We ran HSE06@PBE on MgCd4Se5 (space group Cm) and found that its calculated maximum bandgap in the neighbourhood of the Fermi energy is 1.504 eV and its calculated gap between the highest occupied and lowest unoccupied levels is 1.504 eV.

We ran GGA-PBEsol on SnGeSi4O12 (space group C2) (remark: doubtful: the cell and its end members may not have kept one structure) and found that its enthalpy of mixing ΔH<sub>mix</sub> from the C2 end members GeSi<sub>2</sub>O<sub>6</sub> and SnSi<sub>2</sub>O<sub>6</sub> is 2.036 meV atom⁻¹.

We ran r2SCAN0 on a neutral missing Ga atom (VGa) (site 3 of 5) in Ga<sub>5</sub>AlN<sub>3</sub>P<sub>3</sub> (space group P3m1) (48-atom cell) and found that its calculated gap between the highest occupied and lowest unoccupied levels is 0.000 eV, its cell spin magnetic moment is 1 Bohr magnetons and its largest single-site spin moment (m<sub>max</sub>) is 0.223 Bohr magnetons.

When LuAl<sub>3</sub>(0001) surface (space group P6<sub>3</sub>/mmc) (9.2 Å film) is calculated with LDA (VWN), the mean density of states in a window of roughly ±0.2 eV centred on E<sub>F</sub> is 0.685 states/eV per atom.